First-principles data

Al2SeS [P-6m2], on the lattice of Ga2SeS by HSE06 -> calculated direct band gap 2.902 eV